{"formula": "beta-Nb₂C", "xc": "DFT (LDA)", "density of states within about 0.4 eV of the Fermi level [states/eV per atom]": 0.501}
{"formula": "Pd₃Ag", "sg": "C2/m, no. 12", "xc": "DFT (LDA)", "density of states within about 0.4 eV of the Fermi level [states/eV per atom]": 1.351}
{"formula": "Ge₅C", "sg": "P2₁, no. 4", "xc": "HISS", "remark": "doubtful: it relaxed to a cell whose proportions differ from the given one's by over 8%", "density of states within about 0.4 eV of the Fermi level [states/eV per atom]": 0.059}
{"formula": "LaZnAl", "sg": "Imm2, no. 44", "xc": "DFT (LDA)", "density of states within about 0.4 eV of the Fermi level [states/eV per atom]": 0.640}
{"formula": "Ca4Au4BiSb3", "sg": "P-43m", "case": "on the lattice of Sr4Au4BiSb3", "xc": "DFT-PBEsol", "density of states within about 0.4 eV of the Fermi level [states/eV per atom]": 0.131}
{"formula": "Ba₂Pt₃", "sg": "P-3m1, no. 164", "xc": "DFT-PBEsol", "density of states within about 0.4 eV of the Fermi level [states/eV per atom]": 0.715, "shear modulus (Hill average) [GPa]": 15.18, "Young's modulus (Hill average) [GPa]": 39.32, "elastic constant C11 [GPa]": 133.3, "elastic constant C12 [GPa]": 42.94, "elastic constant C13 [GPa]": 2.61}
{"formula": "Pd₉AlIn₂", "sg": "Immm, no. 71", "xc": "r2SCAN+rVV10", "density of states within about 0.4 eV of the Fermi level [states/eV per atom]": 0.451, "energy of mixing from Pd3In and Pd3Al in the I4/mmm structure [meV/atom]": 0.664}
{"formula": "AlCo₂Ni", "sg": "P4/mmm, no. 123", "xc": "DFT-HSE06", "remark": "doubtful: it relaxed to a cell whose proportions differ from the given one's by over 8%", "density of states within about 0.4 eV of the Fermi level [states/eV per atom]": 0.288, "spin polarisation near the Fermi level [%]": -1.40, "largest spin moment on one atom [μB]": 1.992}
{"formula": "ZrTi₃Pd₂", "sg": "Amm2, no. 38", "xc": "TM", "density of states within about 0.4 eV of the Fermi level [states/eV per atom]": 0.778, "energy of mixing from Zr2Pd and Ti2Pd in the I4/mmm structure [meV/atom]": 28.01}
{"formula": "TiZr₅N₆", "sg": "P4/mmm, no. 123", "xc": "DFT-HSE06", "density of states within about 0.4 eV of the Fermi level [states/eV per atom]": 0.298}
{"formula": "Pt₂B", "sg": "I4/mcm, no. 140", "case": "constrained to the Co₂B lattice", "xc": "DFT-PBEsol", "density of states within about 0.4 eV of the Fermi level [states/eV per atom]": 0.326, "highest zone-centre vibration of the computed cell [cm⁻¹]": 727.9}
{"formula": "Sc₄HfZrN₄", "sg": "C2/m, no. 12", "xc": "DFT-HSE06", "density of states within about 0.4 eV of the Fermi level [states/eV per atom]": 0.371, "shear modulus (Hill average) [GPa]": 114.8, "Young's modulus (Hill average) [GPa]": 280.7, "highest zone-centre vibration of the computed cell [cm⁻¹]": 540.4, "energy of mixing from Sc2ZrN2 and Sc2HfN2 in the Immm structure [meV/atom]": -1.413, "Poisson's ratio (Hill average)": 0.223}
{"formula": "Sc2Co3Ir3B4", "sg": "Cmmm", "xc": "LAK", "density of states within about 0.4 eV of the Fermi level [states/eV per atom]": 0.435}
{"formula": "Sc₅Nb₂O₁₂", "sg": "C2/m, no. 12", "xc": "DFT-r2SCAN", "density of states within about 0.4 eV of the Fermi level [states/eV per atom]": 0.062}
{"formula": "Sn5PbC4Ge2", "sg": "P1", "xc": "DFT-HSE06", "density of states within about 0.4 eV of the Fermi level [states/eV per atom]": 0.035, "energy of mixing from Pb3C2Ge and Sn3C2Ge in the Imm2 structure [meV/atom]": 4.060}
{"formula": "La₂Rh₄Zn₅In", "sg": "Cmmm, no. 65", "xc": "DFT-r2SCAN", "density of states within about 0.4 eV of the Fermi level [states/eV per atom]": 0.526, "highest zone-centre vibration of the computed cell [cm⁻¹]": 251.2}